{"compound": "Co6FeNi2", "system": "(001)-oriented film, ~10 Å thick, indexed on the ordered crystal's axes, outermost Co replaced by Mn", "method": "PBEsol", "workfunction [eV]": 4.5}